PET-OMat-S (machine-learned potential) run on TiWTa₄Al₁₈ in Cmmm finished: shear modulus (Hill average) = 86.14 GPa, Young's modulus (Hill average) = 211.3 GPa, highest zone-centre vibration of the computed cell = 386.2 cm⁻¹, energy of mixing from TiTa2Al9 and WTa2Al9 in the Fmmm structure = -0.996 meV/atom
MACE-MPA-0 (machine-learned potential) run on HfTiSi₄ in F222 finished: shear modulus (Hill average) = 94.67 GPa, Young's modulus (Hill average) = 235.6 GPa
SevenNet-0+D3(BJ) (machine-learned potential) run on HfTiN₂Br₂ in P2₁/m finished: shear modulus (Hill average) = 24.85 GPa, Young's modulus (Hill average) = 62.23 GPa, highest zone-centre vibration of the computed cell = 687.3 cm⁻¹, Poisson's ratio (Hill average) = 0.252
PET-MAD-S 1.6 (machine-learned potential) run on Al₅GaP₂As₃Sb in Cm finished: shear modulus (Hill average) = 39.39 GPa, Young's modulus (Hill average) = 98.93 GPa, highest zone-centre vibration of the computed cell = 411.1 cm⁻¹, energy of mixing from Ga6P2As3Sb and Al6P2As3Sb in the Cm structure = 8.433 meV/atom, Poisson's ratio (Hill average) = 0.256, Vickers hardness (empirical estimate) = 5.948 GPa